{"formula": "wurtzite AlN", "sg": "P63mc", "case": "Hf on Al's site, charge 0, spin 1/2, about Cs symmetry, nucleus: N with 3 Al at 1.87 to 1.90 Å and 1 Hf at 2.12 Å, 2.12 Å from the atom with the most spin", "xc": "r2SCAN on HSE06 geometries", "remark": "in a test radical the isotropic part was over 25% off the all-electron value", "isotropic hyperfine parameter A_iso of ¹⁴N [MHz]": 16.9, "nitrogen-14 anisotropic hyperfine parameter (A∥ − a)/2 [MHz]": 1.44}